Calculated properties

Compound	Symmetry	Functional	Remark	net magnetic moment μ [μB per atom]
monoclinic Nb2VCrAs4	#10	r²SCAN	the magnetic order is undecided	0.13
TiSi	I41/amd	r²SCAN	-	0.00
orthorhombic Mn3FeS4	#31	r²SCAN	-	0.12
Cu3CdMnAsO6	C2	r²SCAN+U	-	0.00
monoclinic Zn3Ge3N4	#4	r²SCAN	-	0.00
hexagonal LiCdBi	#186	r²SCAN+D4	-	0.00
orthorhombic Mn2SiTe4	#62	r²SCAN+rVV10	the magnetic order is undecided	0.00
trigonal Fe2Co	#164	r²SCAN	-	2.40
monoclinic Ga2MoO6	#13	r²SCAN+rVV10	-	0.00
tetragonal TiPd5Se	#123	r²SCAN	-	0.00
monoclinic Ba2NiAs2	#15	r²SCAN	-	0.00
MnCo2ZnAl4	R-3m	r²SCAN	-	0.00
Cs5KCd2O4(NO3)2	P-1	r²SCAN	-	0.00
NbVO5	Pnma	r²SCAN+rVV10	-	0.00
YGa3N4	P3m1	r²SCAN	-	0.00
monoclinic CsBeVS3	#12	r²SCAN	the magnetic order is undecided	0.33
tetragonal Nb3Ru	#123	r²SCAN	-	0.00
tetragonal BiTiO3	#99	r²SCAN+U+rVV10	-	0.19
Cu2Mo2S5	P-3m1	r²SCAN+rVV10	-	0.00
BaIrGe3	I4mm	r²SCAN	-	0.00
tetragonal BaMnGe	#129	r²SCAN	-	0.00
tetragonal BaZnSb2	#139	r²SCAN	-	0.00
monoclinic OsSb2O7	#9	r²SCAN+rVV10	-	0.00
tetragonal Y4Ge	#141	r²SCAN	-	0.00
monoclinic BaGa3SbO5	#4	r²SCAN	-	0.00
orthorhombic GeN	#58	r²SCAN	-	0.00
trigonal Co3MnSe4	#164	r²SCAN+rVV10	-	1.08
Al5B3C6	Cm	r²SCAN	-	0.00
Mg3Be7H20	P21	r²SCANh	-	0.00
rhombohedral Ti4Mn6AlGe	#166	r²SCAN	-	0.00
orthorhombic CrWN2	#38	r²SCAN	-	0.00
orthorhombic Zn2Ga3MoO8	#17	r²SCAN	-	0.00